Calculated properties

rev-vdW-DF2//r2SCAN+rVV10 gives tricarbonyl(cycloheptatriene)molybdenum adsorbed on a full inhibitor layer of aniline (bound by aniline → C6H6N* + ½ H2; 2.7 per nm²) on bare W(110) (1.48 nm² cell) (remark: not checked against measurements) an adsorption energy of the intact molecule, negative when bound of -0.65 eV.
rev-vdW-DF2//r2SCAN+rVV10 gives tris(tert-butoxy)(hydroxy)silane adsorbed on a full inhibitor layer of butanethiol (bound by BuSH → C4H9S* + ½ H2; 5.7 per nm²) on clean (0001) surface of ruthenium (1.57 nm² cell) (remark: not checked against measurements) an adsorption energy of the intact molecule, negative when bound of -0.63 eV.
r2SCAN+rVV10 predicts that H2O adsorbed on a full inhibitor layer of butanal (bound by butanal → C4H7O* + ½ H2; 5.6 per nm²) on clean TiN(100) (1.78 nm² cell) (remark: this method missed its lab check on layers' densities and losses; includes a rearrangement of the surface) has an adsorption energy of the intact molecule, negative when bound of -1.09 eV.
r2SCAN+rVV10 predicts that HfCl4 adsorbed on a full inhibitor layer of phenol (bound by phenol → C6H5O* + ½ H2; 4.7 per nm²), less one molecule per cell, on clean (111) surface of copper (1.48 nm² cell) (remark: not checked against measurements; the inhibitors move aside, over an unknown barrier) has an adsorption energy of the intact molecule, negative when bound of -0.96 eV.
optB88-vdW//r2SCAN+rVV10 predicts that MoO2Cl2 adsorbed on a full inhibitor layer of phenol (bound by phenol + OH* → C6H5O* + H2O; 4.1 per nm²), less one molecule per cell, on amorphous SiO2 surface with an OH density of 4.1 nm⁻² (1.45 nm² cell) (remark: not checked against measurements; one patch of a glass that a learned potential made; the slab has a lower form) has an adsorption energy of the intact molecule, negative when bound of -0.66 eV.
optB88-vdW//r2SCAN+rVV10 gives HfCl4 adsorbed on a full inhibitor layer of aniline (bound by aniline → C6H6N* + H*; 3.6 per nm²), less one molecule per cell, on clean CoSi2(111) terminated by a Si-Co-Si trilayer (1.10 nm² cell) (remark: not checked against measurements) an adsorption energy of the intact molecule, negative when bound of -1.19 eV.
HSE06-D3(BJ)//r2SCAN+rVV10 gives (benzene)(1,3-cyclohexadiene)ruthenium adsorbed on m-ZrO2(-111) hydroxylated with 4.5 bridging OH nm⁻² (1.33 nm² cell) (remark: not checked against measurements) an adsorption energy of the intact molecule, negative when bound of -1.20 eV.
ωB97M-V//r2SCAN+rVV10 gives butylsilane adsorbed on amorphous HfO2 surface with an OH density of 6.7 nm⁻² (1.19 nm² cell) (remark: not checked against measurements; one patch of a glass that a learned potential made) an adsorption energy of the intact molecule, negative when bound of -0.94 eV.
ωB97M-V//r2SCAN+rVV10 predicts that bis(acetylacetonato)dicarbonylruthenium adsorbed on a-Si3N4 with 4.3 NH2/nm² and 4.3 NH/nm² (2.33 nm² cell) (remark: not checked against measurements; one patch of a glass that a learned potential made; the slab has a lower form) has an adsorption energy of the intact molecule, negative when bound of -1.18 eV.
HSE06-D3(BJ)//r2SCAN+rVV10 gives bis(ethylcyclopentadienyl)ruthenium adsorbed on dimerized (100) face of Si0.5Ge0.5 (2×1 reconstruction, every dimer atom singly H-terminated) (1.22 nm² cell) (remark: not checked against measurements; one random arrangement of the alloy) an adsorption energy of the intact molecule, negative when bound of -0.81 eV.
RPBE//r2SCAN+rVV10 predicts that tricarbonyl(trimethylenemethane)ruthenium adsorbed on clean (111) surface of rhodium (0.99 nm² cell) (remark: not checked against measurements; its electronic state is in doubt; r2SCAN+rVV10's magnetism here may be an artefact) has an adsorption energy of the intact molecule, negative when bound of -0.77 eV.
r2SCAN+rVV10 gives HfCl4 adsorbed on a full inhibitor layer of aniline (bound by aniline → C6H6N* + ½ H2; 3.4 per nm²), less one molecule per cell, on pristine W-terminated WC(0001) surface (0.88 nm² cell) (remark: not checked against measurements; the layer has a lower form) an adsorption energy of the intact molecule, negative when bound of -1.97 eV.
optB88-vdW//r2SCAN+rVV10 predicts that bis(acetylacetonato)dicarbonylruthenium adsorbed on OH-terminated wz-CoO(0001), 5.7 bridge-bonded OH per nm², a model for cobalt's native oxide (1.40 nm² cell) (remark: not checked against measurements; a lower, reacted state exists; this method nearly closes the oxide's gap) has an adsorption energy of the intact molecule, negative when bound of -1.11 eV.
r2SCAN+rVV10 gives H2 adsorbed on a full inhibitor layer of trimethylamine (bound by NMe3 → C3H8N* + ½ H2; 3.3 per nm²) on clean (110) surface of molybdenum (1.54 nm² cell) (remark: this method missed its lab check on layers' densities and losses) an adsorption energy of the intact molecule, negative when bound of -0.10 eV.
ωB97M-V//r2SCAN+rVV10 gives H2O adsorbed on a full inhibitor layer of ethanol (bound by EtOH + OH* → C2H5O* + H2O; 3.4 per nm²) on native oxide of tungsten, modeled as amorphous WO3 with 4.1 OH per nm² (1.46 nm² cell) (remark: r2SCAN+rVV10 missed its lab check on layers' densities and losses; one patch of a glass that a learned potential made) an adsorption energy of the intact molecule, negative when bound of -0.52 eV.
optB88-vdW//r2SCAN+rVV10 predicts that MoCl5 adsorbed on a full inhibitor layer of acetylacetone (enol) (bound by Hacac + OH* → C5H7O2* + H2O; 2.5 per nm²), less one molecule per cell, on amorphous-like RuO2 layer on Ru(0001) with 3.8 surface OH per nm² (modelling Ru's native oxide) (1.57 nm² cell) (remark: not checked against measurements; includes a rearrangement of the surface; its electronic state is in doubt; one patch of a glass that a learned potential made) has an adsorption energy of the intact molecule, negative when bound of -2.31 eV.